ordered ZnSe0.25S0.75 (P-43m, No. 215), Cl interstitial defect (Cl_i), atomically ordered alloy by r2SCAN meta-GGA → distance from the Cl atom to its nearest neighbour, Zn (charge -1) 2.35 Å